With PBEsol on HSE06 geometries, we obtain for oxygen-site nitrogen adjacent to an oxygen-site vacancy in MgO (Fm-3m) (charge +2, spin 1/2, about C2 symmetry, nucleus: Mg with 5 O at 2.08 to 2.13 Å and 1 N at 2.22 Å, 2.22 Å from the atom with the most spin, mean of 2 alike) (remark: the isotropic part lacks core polarization) an isotropic hyperfine constant a(²⁵Mg) of 2.38 MHz and an anisotropic ²⁵Mg hyperfine coupling constant b (A∥ = a + 2b) of -0.17 MHz.

Calculations on gallium-site aluminum adjacent to gallium-site magnesium in wurtzite GaN (charge 0, spin 1/2, about C1 symmetry, nucleus: Mg with 4 N at 2.04 to 2.05 Å, part of the defect, 2.05 Å from the atom with the most spin) with r2SCAN on HSE06 geometries (remark: may not be the lowest state of this charge; not fully relaxed; the cell is far too small for this state; the isotropic part lacks core polarization) yield an isotropic hyperfine constant a(²⁵Mg) of 1.19 MHz and an anisotropic ²⁵Mg hyperfine coupling constant b (A∥ = a + 2b) of -0.15 MHz.

With HSE06, we obtain for silicon-site magnesium adjacent to a silicon-on-carbon antisite defect in 4H-SiC (4H polytype, charge +1, spin 1/2, on the hexagonal site of Si and the quasi-cubic site of C, about Cs symmetry, nucleus: Mg with 6 C at 1.97 to 2.59 Å and 5 Si at 2.32 to 2.54 Å, part of the defect, 2.46 Å from the atom with the most spin) (remark: this charge is never the stable one; the isotropic part lacks core polarization) an isotropic hyperfine constant a(²⁵Mg) of 1.02 MHz and an anisotropic ²⁵Mg hyperfine coupling constant b (A∥ = a + 2b) of -0.28 MHz.